Computed values

Formula & Space group & System & Method & Result \\
\hline
Na2O2 & P-62m & - & r²SCAN+rVV10 with independent particles and HSE06's gap, at 589 nm & optical birefringence at λ = 589 nm (provided ħω is below the direct bandgap) 0.221; refractive index at 589 nm (for photon energies below the direct gap) 1.54 \\
ZnBe4S5 & Imm2 & temperature: 900, bands: hse06, carriers: holes, doping: 19 & phonons at Γ and the response to a field (r²SCAN) & zero-frequency dielectric constant ε(0) given to AMSET 7.5; effective polar phonon energy 66 meV \\